Simulation summary

At the DFT-r2SCAN level, HfSnO4 (space group P-421m) (under uniaxial strain of -1.5% in the [110] direction) shows a mean ε_trans of 0.239 %.
According to DFT-PBEsol, Ti3C2Ge (space group P63/mmc) (-2% uniaxial strain along [1-100]) has a mean ε_trans of 0.446 %.
At the DFT-PBEsol level, LaRbS2 (space group R-3m) (under uniaxial strain of -0.8% in the [0001] direction) shows a mean ε_trans of 0.188 %.
At the rev-vdW-DF2 level, Fe2PCl (space group P4mm) (under uniaxial strain of +1% in the [110] direction) shows a mean ε_trans of -0.186 %.
At the DFT-PBEsol level, PdCoOS (space group R3m) (+1.2% uniaxial strain along [0001]) shows a mean ε_trans of -0.471 %.
According to DFT-PBE, LuAl3O6 (space group R3) (+0.8% uniaxial strain along [1-100]) has a mean ε_trans of -0.234 %.
According to DFT-PBEsol, Ti2Zr2HfN5 (space group R-3m) (under uniaxial strain of +1% in the [0001] direction) has a mean ε_trans of -0.289 %.
At the DFT-PBE level, AlCu (space group P-6m2) (under uniaxial strain of -2.25% in the [0001] direction) shows a mean ε_trans of 0.667 %.
At the DFT-PBE level, ordered Cd0.2Hg0.8S (space group I-4m2) (under uniaxial strain of +1.5% in the [110] direction) shows a mean ε_trans of -0.632 %.
At the DFT-PBE level, wurtzite ZnS (space group P63mc) (under uniaxial strain of +1% in the [0001] direction) shows a mean ε_trans of -0.228 %.
According to DFT-PBE, tetragonal SrC2 (space group I4/mmm) (under uniaxial strain of -1.5% in the [110] direction) has a mean ε_trans of 0.213 %.
According to DFT-PBE, Zr3GeO8 (space group I-42m) (under uniaxial strain of +2% in the [110] direction) has a mean ε_trans of -0.613 %.